Calculated properties

Crystal & Case & Theory & Remark & Result \\
\hline
Zn_2/RuAl(110) (clean surface) & lowest flat-lying form & DFT-PBEsol & - & shortest Zn-Zn distance within the cluster 2.94 Å; shortest distance to a surface Ru atom 2.44 Å; net Bader charge on the cluster 0.22 e; net Hirshfeld spin moment on the cluster 0.0 μB; adhesion energy against the free cluster frozen in this shape (positive if bound) 3.97 eV \\
a 6-atom Zn cluster on Ta(110) & lowest flat-lying form & r2SCAN+rVV10 & - & shortest Zn-Zn distance within the cluster 2.60 Å; shortest distance to a surface Ta atom 2.59 Å; net Bader charge on the cluster -1.56 e; net Hirshfeld spin moment on the cluster 0.0 μB; adhesion energy against the free cluster frozen in this shape (positive if bound) 11.19 eV \\
adsorbed Zn3 cluster on an α-cristobalite SiO₂(101) slab with areal densities of 2.4 nm⁻² for OSi(CH3)3 and 2.4 nm⁻² for OH & lowest heaped or upright form & r2SCAN+rVV10 & an atom lies within the surface & shortest Zn-Zn distance within the cluster 2.70 Å; shortest distance to a surface H atom 2.84 Å; net Bader charge on the cluster 0.10 e; net Hirshfeld spin moment on the cluster 0.0 μB; adhesion energy against the free cluster frozen in this shape (positive if bound) 0.52 eV \\
a 6-atom Zn cluster on TiN(111), with a full layer of F in the places of the next N & lowest flat-lying form & r2SCAN+rVV10 & an idealized termination & shortest Zn-Zn distance within the cluster 2.58 Å; shortest distance to a surface F atom 3.11 Å; net Bader charge on the cluster 0.18 e; net Hirshfeld spin moment on the cluster 0.0 μB; adhesion energy against the free cluster frozen in this shape (positive if bound) 0.88 eV \\